Calculated properties

| compound | space group | theory | formation energy [eV per atom] |
|---|---|---|---|
| Zr<sub>2</sub>Hf | C2/m, No. 12 | r2SCAN | -0.01 |